Calculated properties

HfPdAl [P-62m]
functional: DFT-r2SCAN
calculated E_g (with SOC): 0.00 eV

Y5BiSb4 [R-3m]
functional: r2SCAN+rVV10
calculated E_g (with SOC): 0.00 eV

La₆Bi₂ON [Fm3̄m, #225]
functional: r2SCAN+rVV10
calculated E_g (with SOC): 0.00 eV

Ba8BiAs3I4 [R-3m]
functional: r2SCAN+rVV10
calculated E_g (with SOC): 0.85 eV

LiAc₂IrO₆ [P2₁/c, #14]
functional: DFT-r2SCAN
calculated E_g (with SOC): 0.08 eV

Ti₁₂SnBi₃ [Pmmm, #47]
functional: DFT-r2SCAN
calculated E_g (with SOC): 0.00 eV

Na₄BiPu₃S₈ [R3̄m, #166]
functional: DFT-r2SCAN
calculated E_g (with SOC): 0.73 eV

Sc₂Pt₅Au [Pbam, #55]
functional: DFT-r2SCAN
calculated E_g (with SOC): 0.00 eV